compound; space group; functional; remark; magnetic moment [μ_B/atom]
tetragonal Zn₆CuFe; P4/mmm; r2SCAN meta-GGA; not the ground state; 0.28